{"formula": "orthorhombic Au2 La1(031) surface", "sg": "Imma", "xc": "PBEsol", "surface energy γ [J/m^2]": 1.02}
{"formula": "tetragonal Cu1 La1 Pd1 Si2", "sg": "I-4m2", "xc": "r2SCAN", "modulus of elasticity in shear [GPa]": 65, "Young's modulus of elasticity [GPa]": 166}
{"formula": "TlGe3SbTe5", "sg": "Cm", "xc": "r2SCAN+rVV10", "cell volume per atom [A^3/atom]": 29.7}
{"formula": "BaBAsO5", "sg": "P3121", "xc": "TASK", "computed bandgap [eV]": 5.71}